First-principles data

* V_Ga near the SiO2/GaN(1-100) interface, 4.3 Å into the GaN from interface 2, at a site bonded to 4 N: TASK (remark: one site in one model; a metastable level in HSE06; the defect moves or rebonds away from this site; not converged with the cell's size; the same calculation in HSE06 missed its lab check) trap energy ET − EV for the +3/+2 transition, with respect to the GaN valence band 0.74 eV, trap energy ET − EV for the +2/+1 transition, with respect to the GaN valence band 0.41 eV
* F at the symmetric Σ9 (114)[1-10] tilt GB in Ir (fcc), substituting for Ir, 0.8 solute atoms per nm²: LAK + Landauer transport (remark: the same calculation in r2SCAN missed its lab check on pure metals' clean boundaries; a lower structure may exist; may not be converged) excess specific resistance relative to the clean boundary 0.001 fΩ m², areal resistance 0.571 fΩ m², 1 − T̄ (T̄ = mean electron transmission probability) 53.5 %, Landauer G/A 0.9364 ×10¹⁵ S/m²
* ordered Hf0.5Zr0.5O2 (space group Pc), Y at the Hf position complexed with a H interstitial defect (Y_Hf–H_i), polar orthorhombic phase, Hf and Zr in alternate (001) planes, charge -1, spin 1/2, about C1 symmetry, nucleus: O with 1 H at 1.02 Å, 1 Hf at 2.11 Å, 1 Zr at 2.24 Å and 1 Y at 2.38 Å, 3.44 Å from the atom with the most spin: DD-PBE0 on HSE06 geometries (remark: this charge is never the stable one) ¹⁷O Fermi contact term -85.9 MHz, ¹⁷O dipolar hyperfine coupling T (A∥ = a_iso + 2T) -11.4 MHz, e²qQ/h for ¹⁷O -6.20 MHz, spin-up minus spin-down electron count in the atom's Voronoi cell 0.071 electrons
* Al(EtCp)Cl2 adsorbed on Al-terminated Ni2Al3(10-11): rev-vdW-DF2 adsorption-induced change in zero-point energy -0.05 eV, net Bader charge of the adsorbate -1.43 e, work function change upon adsorption at one adsorbate per 1.93 nm² 0.08 eV, harmonic ν_max of the adsorbate 3136 cm-1